First-principles data

NaTaO<sub>3</sub> (001) covered by Bi (0001) was studied in r2SCAN+rVV10 with HSE06 band edges, where its n-type Schottky barrier equals 0.22 eV.
zinc blende-structured SiC (110) covered by Pd (111) was studied in r2SCAN+rVV10, where its interfacial distance equals 1.94 Å.
Within r2SCAN+rVV10, I4/mcm Ta2Si(101) on P213 PdGa(100) is found to have a work of interfacial separation of 3.27 J/m², a shortest interfacial contact distance of 2.33 Å and a Φ(Ta<sub>2</sub>Si) − Φ(PdGa) of -0.52 eV.
CdSe (100) (F-43m) on an InGaSb<sub>2</sub> (001) (P-4m2) [zincblende (100)] substrate, lattice match 4 was studied in r2SCAN+rVV10 with dielectric-dependent hybrid r2SCAN band edges (remark: not checked against measurements), where its valence band discontinuity ΔE<sub>v</sub> (positive if higher in CdSe) equals -1.39 eV and its conduction band discontinuity ΔE<sub>c</sub> (positive if higher in CdSe) equals 0.31 eV.